Calculated properties

formula, space group, case, functional, result
Hf3PtS6Se2, "P3m1, trigonal", -, SCAN0, calculated Eg 2.1 eV
WAu3, "Pmmn, orthorhombic", +0.75% uniaxial strain parallel to [010], EAM (force field), V/N 18 Å^3/atom